{"compound": "Ca-substituted rutile TiO2 (16-f.u. supercell, 1 Ca_Ti, 1 oxygen vacancy)", "system": "lowest arrangement found, stress-free, space group Fmm2, the ideal rutile cell's axes a ≤ b, single domain at 0 K and fixed strain", "method": "DFT-LDA", "remark": "the same calculation in r2SCAN+rVV10 missed its lab check; the rutile cell can't hold a distortion that may lower it; the cell is polar, so this may be a frozen ferroelectric's response; undoped rutile TiO2 comes out much too soft", "effective dielectric constant along the c axis over a ±1 MV/cm field range": 195, "induced dipole moment per unit volume along c in a 1 MV/cm field [μC/cm²]": 17.21, "c-axis energy storage density (ESD) at 1 MV/cm [J/cm³]": 8.03}
{"compound": "rutile TiO2 with 1 In for Ti and 1 Cl for O in 8 formula units", "system": "lowest arrangement found, stress-free, space group Cm, the ideal rutile cell's axes a ≤ b, single domain at 0 K and fixed strain", "method": "DFT (PBEsol)", "remark": "the same calculation in r2SCAN+rVV10 missed its lab check; seems to include a switch that may be irreversible; the cell is polar, so this may be a frozen ferroelectric's response; undoped rutile TiO2 comes out much too soft", "ε_r along a between E = −1 and +1 MV/cm": 106, "P_ind at 1 MV/cm along the less polarizable of +a and −a [μC/cm²]": 6.47, "energy stored per unit volume at 1 MV/cm along a, in the less easily polarised sense [J/cm³]": 2.93, "ΔP_a at E = 1 MV/cm (softer polarity) [μC/cm²]": 12.04, "capacitive energy density at an a-axis electric field of 1 MV/cm with the softer polarity [J/cm³]": 3.07}
{"compound": "SrSnO3 perovskite", "system": "(110) film at -2% biaxial strain, space group Pnma, pseudocubic axes a ≤ b, single domain at 0 K and fixed strain", "method": "DFT (PBEsol)", "remark": "not checked against measurements", "out-of-plane ε_r between E = −1 and +1 MV/cm": 16.3, "change in out-of-plane polarization from 0 to 1 MV/cm [μC/cm²]": 1.36, "volumetric energy storage density (ESD) at 1 MV/cm applied across the film thickness [J/cm³]": 0.68}
{"compound": "anatase polymorph of TiO2 with 2 O-site vacancies and substitution of 4 Ti by Sc per 8 formula units", "system": "lowest arrangement found, stress-free, space group C2/m, the ideal anatase cell's axes a ≤ b, single domain at 0 K and fixed strain", "method": "DFT-LDA", "remark": "the same calculation in r2SCAN+rVV10 missed its lab check; the anatase cell is partly reconstructed", "effective dielectric constant along the c axis over a ±1 MV/cm field range": 17.1, "induced dipole moment per unit volume along c in a 1 MV/cm field [μC/cm²]": 1.42, "c-axis energy storage density (ESD) at 1 MV/cm [J/cm³]": 0.71}